DFT results

According to ωB97M-V without VV10//ωB97X-D3(BJ), gaseous GeClBr (name: bromochlorogermylene) has a dipole moment of 2.12 D.
According to scalar-relativistic r²SCAN, the isolated neutral La–Os diatomic system (lowest-lying state found, taken as positive with the positive pole at Os) has a dipole moment (0.9 Å apart) of 1.51 D, a dipole moment (1 Å apart) of -0.51 D, a dipole moment (1.1 Å apart) of -2.38 D, a dipole moment (1.2 Å apart) of -3.79 D, a dipole moment (1.3 Å apart) of -4.63 D and a dipole moment (1.4 Å apart) of -5.12 D.
According to PBE0-D3(BJ), gaseous [LaMe3]2 has a dipole moment of 0.01 D, a HOMO energy of -5.75 eV, a theoretical HOMO-LUMO gap of 4.81 eV, a zero-point energy of 527.9 kJ/mol, a standard entropy at 298 K of 623 J/(mol K) and a harmonic wavenumber of the strongest infrared band of 370 cm-1.
At the rev-vdW-DF2 level, gaseous FeC8H28N2Si4, the monomer of Fe2(C4H14NSi2)4 (C4H14NSi2 has SMILES C[SiH](C)[N-][SiH](C)C) (from the crystal with space group P-1, 1 formula unit per primitive cell) (remark: the crystal's bond lengths may be wrong, to judge by measurements) shows a dipole moment of 1.11 D.
According to PBE0-D3(BJ), gaseous Ti(iBu)Cl3 has a dipole moment of 2.90 D, a HOMO energy of -8.06 eV, a theoretical HOMO-LUMO gap of 5.13 eV, a zero-point energy of 327.0 kJ/mol, a standard entropy at 298 K of 457 J/(mol K) and a harmonic wavenumber of the strongest infrared band of 482 cm-1.
According to ωB97M-V without VV10//ωB97X-D3(BJ), gaseous Si(CF3)Cl (name: chloro(trifluoromethyl)silicon) has a dipole moment of 1.94 D.
At the ωB97M-V without VV10//ωB97X-D3(BJ) level, gaseous Hf(NH2)2 (name: diamidohafnium) (remark: the spin-orbit correction may lower a closed shell slightly too much) shows a dipole moment of 0.92 D.
According to scalar-relativistic r²SCAN, the isolated neutral Al–Au diatomic system (lowest-lying state found, taken as positive with the positive pole at Au) has a dipole moment (0.6 Å apart) of 0.87 D, a dipole moment (0.7 Å apart) of 1.80 D, a dipole moment (0.8 Å apart) of 2.53 D, a dipole moment (0.9 Å apart) of -0.91 D, a dipole moment (1 Å apart) of 0.74 D and a dipole moment (1.1 Å apart) of -0.12 D.
According to rev-vdW-DF2, gaseous Al(C12H28NSi2)2(Me) (C12H28NSi2 has SMILES CC(C)(C)C(=C[Si](C)(C)C)[N-][Si](C)(C)C) (from the crystal with space group P21/c, 4 formula units per primitive cell) has a dipole moment of 3.17 D, a mean Al-N bond length of 1.928 Å and a mean Al-C bond length of 2.138 Å.
At the scalar-relativistic r²SCAN level, an isolated pair of neutral Sb and Lu atoms (lowest electronic state found, positive if the Lu end is positive) shows a dipole moment (0.4 Å apart) of 3.08 D, a dipole moment (0.45 Å apart) of 1.75 D, a dipole moment (0.5 Å apart) of 3.80 D, a dipole moment (0.6 Å apart) of 5.24 D, a dipole moment (0.7 Å apart) of 5.13 D and a dipole moment (0.8 Å apart) of 5.87 D.
At the scalar-relativistic r²SCAN level, the isolated neutral C–Sb diatomic system (lowest-lying state found, taken as positive with the positive pole at Sb) (remark: the basis may hold a barely bound electron too tightly) shows a dipole moment (0.15 Å apart) of -1.29 D.
At the ωB97M-V without VV10//ωB97X-D3(BJ) level, gaseous Rh(acac)3 (name: tris(acetylacetonato)rhodium) shows a dipole moment of 0.01 D.
At the ωB97M-V without VV10//ωB97X-D3(BJ) level, gaseous GaMeF (name: fluoro(methyl)gallium) shows a dipole moment of 2.84 D.
At the ωB97M-V without VV10//ωB97X-D3(BJ) level, gaseous C7F8 (name: octafluorotoluene) shows a dipole moment of 0.98 D and a mean static electronic polarizability of 13.0 Å³.
According to ωB97M-V without VV10//ωB97X-D3(BJ), gaseous ScCl3(SMe2) (name: trichloro(dimethyl sulfide)scandium) has a dipole moment of 5.36 D.
According to scalar-relativistic r²SCAN, the isolated neutral Ar–Ca diatomic system (lowest-lying state found, taken as positive with the positive pole at Ca) has a dipole moment (1.8 Å apart) of -1.41 D, a dipole moment (2 Å apart) of -2.26 D, a dipole moment (2.2 Å apart) of -2.79 D, a dipole moment (2.4 Å apart) of -3.02 D, a dipole moment (2.6 Å apart) of -2.98 D and a dipole moment (2.8 Å apart) of -2.74 D.
According to scalar-relativistic r²SCAN, the isolated neutral Ca–Pt diatomic system (lowest-lying state found, taken as positive with the positive pole at Pt) has a dipole moment (1.3 Å apart) of -5.39 D, a dipole moment (1.4 Å apart) of -5.63 D, a dipole moment (1.5 Å apart) of -5.70 D, a dipole moment (1.6 Å apart) of -5.75 D, a dipole moment (1.8 Å apart) of -6.06 D and a dipole moment (2 Å apart) of -6.66 D.
At the PBE0-D3(BJ) level, gaseous MnBr(CO)5 shows a dipole moment of 3.02 D, a HOMO energy of -7.32 eV, a theoretical HOMO-LUMO gap of 5.09 eV, a zero-point energy of 117.7 kJ/mol, a standard entropy at 298 K of 471 J/(mol K) and a harmonic wavenumber of the strongest infrared band of 2156 cm-1.
At the ωB97M-V without VV10//ωB97X-D3(BJ) level, gaseous PtF2 (name: platinum difluoride) shows a dipole moment of 0.00 D.
At the rev-vdW-DF2 level, gaseous Bi(iPr)3 (from the crystal with space group Pc, 2 formula units per primitive cell) shows a dipole moment of 0.34 D and a mean Bi-C bond length of 2.321 Å.
According to scalar-relativistic r²SCAN, the isolated neutral Mo–Os diatomic system (lowest-lying state found, taken as positive with the positive pole at Os) has a dipole moment (1.4 Å apart) of -0.73 D, a dipole moment (1.5 Å apart) of -0.59 D, a dipole moment (1.6 Å apart) of -0.50 D, a dipole moment (1.8 Å apart) of -0.68 D and a dipole moment (2 Å apart) of -1.22 D.
According to PBE0-D3(BJ), gaseous BF3(CO) has a dipole moment of 0.74 D, a HOMO energy of -11.32 eV, a theoretical HOMO-LUMO gap of 10.17 eV, a zero-point energy of 48.9 kJ/mol, a standard entropy at 298 K of 345 J/(mol K) and a harmonic wavenumber of the strongest infrared band of 1469 cm-1.
According to ωB97M-V without VV10//ωB97X-D3(BJ), gaseous Mg(OMe)2 (name: dimethoxomagnesium) has a dipole moment of 0.00 D.
At the PBE0-D3(BJ) level, gaseous InBr3(OH2) shows a dipole moment of 3.76 D, a HOMO energy of -8.32 eV, a theoretical HOMO-LUMO gap of 6.00 eV, a zero-point energy of 71.3 kJ/mol, a standard entropy at 298 K of 432 J/(mol K) and a harmonic wavenumber of the strongest infrared band of 485 cm-1.
At the ωB97M-V without VV10//ωB97X-D3(BJ) level, gaseous PbO (name: lead monoxide) shows a dipole moment of 4.97 D.
According to scalar-relativistic r²SCAN, an isolated pair of neutral Lu and Ir atoms (lowest electronic state found, positive if the Ir end is positive) has a dipole moment (1.6 Å apart) of -3.01 D, a dipole moment (1.8 Å apart) of -3.32 D and a dipole moment (2 Å apart) of -4.01 D.
At the scalar-relativistic r²SCAN level, an isolated pair of neutral Co and Te atoms (lowest electronic state found, positive if the Te end is positive) shows a dipole moment (0.7 Å apart) of -2.53 D, a dipole moment (0.8 Å apart) of -1.03 D, a dipole moment (0.9 Å apart) of -0.85 D, a dipole moment (1 Å apart) of -0.51 D, a dipole moment (1.1 Å apart) of -0.60 D and a dipole moment (1.2 Å apart) of 0.78 D.
At the ωB97M-V without VV10//ωB97X-D3(BJ) level, gaseous Al(O2CH)2 (name: bis(formato)aluminium) shows a dipole moment of 1.35 D.
At the PBE0-D3(BJ) level, gaseous CH3C(O)CHCCH2 shows a dipole moment of 3.70 D, a HOMO energy of -7.28 eV, a theoretical HOMO-LUMO gap of 5.81 eV, a zero-point energy of 245.6 kJ/mol and a standard entropy at 298 K of 337 J/(mol K).
At the scalar-relativistic r²SCAN level, the isolated neutral Ti–I diatomic system (lowest-lying state found, taken as positive with the positive pole at I) shows a dipole moment (0.25 Å apart) of 1.05 D, a dipole moment (0.3 Å apart) of 0.87 D, a dipole moment (0.35 Å apart) of 1.49 D, a dipole moment (0.4 Å apart) of -1.18 D, a dipole moment (0.45 Å apart) of -2.21 D and a dipole moment (0.5 Å apart) of -1.41 D.
According to ωB97X-D3(BJ), gaseous Ni(tmeda)(CH3O)Cl (tmeda: tetramethylethylenediamine) has a dipole moment of 6.82 D.
At the scalar-relativistic r²SCAN level, the isolated neutral F–Xe diatomic system (lowest-lying state found, taken as positive with the positive pole at Xe) shows a dipole moment (0.2 Å apart) of 3.70 D, a dipole moment (0.25 Å apart) of 2.85 D, a dipole moment (0.3 Å apart) of 3.90 D, a dipole moment (0.35 Å apart) of 2.27 D, a dipole moment (0.4 Å apart) of -1.16 D and a dipole moment (0.45 Å apart) of -0.25 D.